Calculated properties

We ran r2SCAN shifted to the HSE06 gap on Li2US4 (Imma) and found that its refractive index at 589 nm (along a) is 2.75, its refractive index at 589 nm (along b) is 2.24 and its refractive index at 589 nm (along c) is 3.13.

We ran r2SCAN shifted to the HSE06 gap on NNbO2Sr (P4_2/mcm, #132) and found that its refractive index at 589 nm (across c) is 3.65 and its refractive index at 589 nm (along c) is 2.35.

We ran r2SCAN+U+rVV10 shifted to the HSE06 gap on Br2Cs2I4V (P-1, #2) and found that its refractive index at 589 nm (at 31° from a) is 1.79, its refractive index at 589 nm (at 40° from b) is 1.98 and its refractive index at 589 nm (at 38° from c) is 2.06.

When CoHfLa2O6 (P2_1/c, #14) is calculated with r2SCAN+U shifted to the HSE06 gap, the refractive index at 589 nm (nearly perpendicular to the ab plane) is 2.09, the refractive index at 589 nm (along b) is 2.12 and the refractive index at 589 nm (at 7° from a) is 2.13.

When CoO4Ru (P2_1/c, #14) is calculated with r2SCAN+U shifted to the HSE06 gap, the refractive index at 589 nm (at 8° from c) is 4.26, the refractive index at 589 nm (along b) is 4.52 and the refractive index at 589 nm (nearly perpendicular to the bc plane) is 4.78.

We ran r2SCAN shifted to the HSE06 gap on CrLaO6Pt (P-31c, #163) and found that its refractive index at 589 nm (across c) is 1.63 and its refractive index at 589 nm (along c) is 2.23.

When Ba2ScF8 (C2/m) is calculated with r2SCAN shifted to the HSE06 gap, the refractive index at 589 nm (at 50° from a) is 1.84, the refractive index at 589 nm (along b) is 1.87 and the refractive index at 589 nm (at 30° from c) is 1.94.

We ran r2SCAN+rVV10 shifted to the HSE06 gap on S2Si (P2_1/c, #14) and found that its refractive index at 589 nm (nearly perpendicular to the ab plane) is 2.13, its refractive index at 589 nm (at 3° from a) is 2.20 and its refractive index at 589 nm (along b) is 2.24.

We ran r2SCAN+rVV10 shifted to the HSE06 gap on Ag3Se8Y3Zr (R-3m, #166) and found that its refractive index at 589 nm (across c) is 3.24 and its refractive index at 589 nm (along c) is 3.00.

When C10H12BrNO3 (P2_1, #4) is calculated with r2SCAN+rVV10 shifted to the HSE06 gap, the refractive index at 589 nm (along b) is 1.58, the refractive index at 589 nm (at 29° from c) is 1.74 and the refractive index at 589 nm (at 36° from a) is 1.87.

When Br3H3SSn (Pmc2_1, #26) is calculated with r2SCAN+rVV10 shifted to the HSE06 gap, the refractive index at 589 nm (along a) is 2.81, the refractive index at 589 nm (along b) is 2.52 and the refractive index at 589 nm (along c) is 2.54.

When Ba6Mn2Na2O17Ta2 (P-3m1, #164) is calculated with r2SCAN+U shifted to the HSE06 gap, the refractive index at 589 nm (across c) is 2.01 and the refractive index at 589 nm (along c) is 2.06.